We ran LDA on a Hf-for-Ti substitution (3-fold site) in Ti4W4C5 in R3m (1/8 substitution) (remark: doubtful: it includes the strain energy of another functional's geometry) and found that its substitution energy is 0.19 eV.
When Pd substituting for Pt in Ca3Pt2In3 in P31m (1 in 6) is calculated with HSE06, the DOS near E_F (about ±0.4 eV) is 0.442 states/eV per atom.